{"compound": "Pt6Ni5P", "space_group": "Immm", "method": "SevenNet-l3i5 (machine-learned potential)", "ΔH_f [eV/atom]": -0.12}
{"compound": "Au6CuSn12", "space_group": "R-3, no. 148", "method": "DFT (PBEsol)", "ΔH_f [eV/atom]": -0.13}